First-principles data

Compound & Case & Method & Remark & ΔE$_{seg}$ of the lowest-energy segregation site vs. the most stable bulk Mo site (negative = favourable) [eV] \\
\hline
P at the Σ9 symmetric tilt GB in bcc Mo with boundary plane (221) and tilt axis [1$\bar{1}$0] & 1.12 solute atoms per nm² & RPBE & the same calculation in r2SCAN missed its lab check & -2.05 \\